Q: What does DFT (r2SCAN) give for Ba2Bi2Ge (space group C2/m)?
A: The lattice constant a is 13.08 Å, the lattice parameter b is 4.624 Å and the c-axis lattice parameter is 13.36 Å.

Q: What does DFT (r2SCAN) give for Au5Bi4Cu (space group I4)?
A: The lowest Γ-point phonon frequency excluding acoustic modes (imaginary reported as negative) is 28.60 cm^-1.

Task: estimate the DFT-LDA result for a (101)-oriented film of Al4BaPt4 (approximately 8 Å thick, indexed in the ordered unit cell, with Ga on the outermost Al sites).
Answer: work function 4.55 eV

Task: estimate the hybrid DFT (HSE06) result for a neutral native platinum interstitial in PPt6Y2 (space group C2/m) (calculated in a cell of 36 atoms).
Answer: DOS within ~0.4 eV of E_F 0.297 states/eV per atom

Task: estimate the PET-MAD-S 1.6 (machine-learned potential) result for GaNb5Sn2(010) surface (space group C2/c) (10.6 Å thin film).
Answer: E_surf 2.01 J m-2

Task: estimate the PBEsol+DMFT result for a 2D sheet of CoMoO6Te (space group P21212) (1L) (remark: not the ground state).
Answer: largest persistent d-electron local moment in the paramagnet 2.876 Bohr magnetons and largest instantaneous d-shell magnetic moment 2.899 Bohr magnetons

Task: estimate the optB88-vdW result for MgSe2Zn(010) surface (space group Pna21) (8.2 Å thin film).
Answer: valence band maximum below the vacuum level 6.32 eV

Task: estimate the hybrid DFT (HSE06) result for a substitutional zinc impurity at the gallium site in As2GaK2Li (space group Cmce) (1-in-4 replacement).
Answer: theoretical max. energy gap near E_F 1.404 eV and theoretical ε(lowest unoccupied) − ε(highest occupied) 0.000 eV

Task: estimate the DFT (PBEsol) result for Rh3Te8 (space group R-3).
Answer: DOS within ~0.4 eV of E_F 0.349 states/eV per atom

Q: What does DFT-LDA give for a neutral chlorine vacancy defect in Cl6Li2Te (space group P-31m) (vs. pure elements, 27 atoms/cell) (remark: doubtful: it includes the strain energy of another functional's geometry)?
A: The energy of formation is 2.28 eV.

Task: estimate the LDA+U result for CaCdV2O7 (space group C2) (remark: doubtful).
Answer: m_h* (harmonic average over directions) 3.283 m_e

Task: estimate the PET-OMat-S (machine-learned potential) result for Co2Fe6Ni6PdPt (space group Fmm2).
Answer: G_H 75.91 GPa, VRH Young's modulus 186.8 GPa, highest Γ-point phonon frequency of the simulation cell 275.1 cm^-1, enthalpy of mixing ΔH_mix from the Pmm2 end members Fe3CoPtNi3 and Fe3CoPdNi3 -1.446 meV atom⁻¹, polycrystalline Poisson's ratio ν (Hill average) 0.230 and polycrystalline longitudinal sound velocity 4.718 km s⁻¹

Q: What does DFT (PBEsol) give for a neutral iron-on-aluminum antisite defect in Al4Fe4Ga4Sc (space group I4/mmm) (calculated in a cell of 26 atoms)?
A: The avg. 1NN radial relaxation around the defect (+ outward, − inward) is -0.046 Å and the maximum change in position of a host atom is 0.170 Å.

Task: estimate the HSE12s result for CSc6Si2(111) surface (space group Fm-3m) (10.0 Å thin film).
Answer: theoretical energy band gap 0.00 eV

Task: estimate the hybrid DFT (HSE06) result for Sb substituting for Bi in La4Bi2AsN2 (space group C2/m) (1 in 6) (remark: doubtful: it includes the strain energy of another functional's geometry).
Answer: energy of substitution -0.18 eV

Task: estimate the PBEsol+DMFT result for FePd8 (space group I4/mmm).
Answer: largest persistent d-electron local moment in the paramagnet 3.092 Bohr magnetons and largest instantaneous d-shell magnetic moment 3.189 Bohr magnetons